DFT results

CuRhSr2O6, thin film exposing the (100) face, around 10 angstroms thick, outermost oxygen swapped out for carbon | hybrid DFT (HSE06) (remark: doubtful: the k-points may have missed a band edge, or a crossing of bands) | VBM depth below vacuum: 4.98 eV
Rh2Pt (space group P-3m1), Al substituting for Pt, 1 in 9 | DFT (r2SCAN) | substitution energy E_sub: -2.55 eV